{"compound": "SiO₂ (amorphous, OH surface density 4.1/nm²)", "system": "etch step (*O)SiF3 + COF2(g) → *OCOF + SiF4(g) (COF2 breaking the last Si-O back bond; once the site has reacted with 2 HF), at the silicon atom originally bound to fluorine at 1.56, 1.57 and 1.57 Å and to oxygen at 1.60 Å, with the 1.60 Å bond being cleaved, 1.45 nm² slab model", "method": "r²SCAN+rVV10", "remark": "not checked against measurements; a better way to the gas may need less; one patch of a glass that a learned potential made; one site of one small amorphous model; the surface is metastable, as it has a lower form", "E_des of the gaseous product [eV]": 0.33}